Computed values

Task: estimate the DFT-PBEsol result for BaCaSn₂O₆ in Amm2, no. 38.
Answer: volume 14 Å³ per atom

Q: What does PET-OMAD-S (machine-learned potential) give for yttrium cobaltite (YCoO₃) in P4mm, no. 99 (at 6 GPa)?
A: The volume is 10 Å³ per atom.